DFT results

At the r²SCAN molecular dynamics level, one impact of a neutral 25 eV Ar atom on reconstructed bare β-Si3N4(0001) (0° off-normal, 0 K slab, initial line of flight 1.78 Å from N (z = 0.8 Å) and 0.46 Å from Si (z = 1.9 Å), depth z positive into the slab from the outermost host atom) (remark: one trajectory, not a mean) shows a projectile–nearest-atom separation at 1.2 fs of 3.40 Å, a projectile–nearest-atom separation at 7.1 fs of 2.87 Å, a projectile–nearest-atom separation at 13.1 fs of 2.41 Å, a projectile–nearest-atom separation at 19.2 fs of 2.10 Å, a projectile–nearest-atom separation at 26.4 fs of 1.61 Å and a projectile–nearest-atom separation at 28.3 fs of 1.58 Å.